DFT results

[r2SCAN meta-GGA] beta-tin Ge: theoretical density = 6.46 g/cc, crystal binding energy relative to isolated atoms = 3.52 eV atom⁻¹, N(EF) = 0.356 per eV per atom [experimental value: Ge (Fd-3m): density = 5.33 g/cm³ (300 K, intrinsic); Ge (diamond structure, Fd-3m): cohesive energy = 372 kJ/mol, or 3.86 eV per atom]
[revTPSS] trigonal intermetallic HfAu8 in P-31m: theoretical density = 18.75 g/cc, N(EF) = 0.43 per eV per atom
[r2SCAN meta-GGA] cubic LiNiCuSi (lithium nickel copper silicide) in F-43m: theoretical density = 5.99 g/cc, energy above the convex hull of competing phases = 25 meV/atom, crystal binding energy relative to isolated atoms = 4.03 eV atom⁻¹, N(EF) = 0.36 per eV per atom
[r2SCAN meta-GGA] monoclinic AgPO3 in C2/c: theoretical density = 4.75 g/cc, energy above the convex hull of competing phases = 10 meV/atom, crystal binding energy relative to isolated atoms = 4.65 eV atom⁻¹
[r2SCAN meta-GGA] hexagonal Fr2Si4O9 in P63/m: theoretical density = 5.70 g/cc, energy above the convex hull of competing phases = 44 meV/atom
[r2SCAN meta-GGA] orthorhombic ZrGaGe (zirconium gallium germanide) in Cmcm: theoretical density = 7.06 g/cc, energy above the convex hull of competing phases = 81 meV/atom, crystal binding energy relative to isolated atoms = 4.69 eV atom⁻¹, N(EF) = 0.38 per eV per atom
[r2SCAN meta-GGA] trigonal intermetallic V2Mn in P-3m1: theoretical density = 6.78 g/cc, energy above the convex hull of competing phases = 70 meV/atom, crystal binding energy relative to isolated atoms = 4.25 eV atom⁻¹, N(EF) = 0.88 per eV per atom
[r2SCAN meta-GGA] MnU2N3 in Immm: theoretical density = 12.26 g/cc, energy above the convex hull of competing phases = 2 meV/atom, crystal binding energy relative to isolated atoms = 6.14 eV atom⁻¹, N(EF) = 0.53 per eV per atom [experimental value: density = 12.587 g/cm³ (from lattice constants)]